Simulation summary

Crystal, Space group, Functional, Formation energy [eV per atom]
MgCo4Ga3, R-3m, r²SCAN, -0.12
La4YTe5, I4/mmm, r²SCAN+rVV10, -1.77
Rb2Bi2O5, P1, r²SCAN, -1.32
Sr2AgAl7, P-4m2, r²SCAN, -0.27